Calculated properties

PET-OMAD-S (machine-learned potential) run on As2Ga6NPSb2 [No. 6] (remark: doubtful: the cell and its end members may not have kept one structure) finished: energy of mixing from Ga6NP3As2 and Ga6NSb3As2 in the Pm structure = 23.96 meV/atom
GGA-PBEsol run on As2Ga6NP2Sb [No. 6] (remark: doubtful: the cell and its end members may not have kept one structure) finished: energy of mixing from Ga6NP3As2 and Ga6NSb3As2 in the Pm structure = 19.60 meV/atom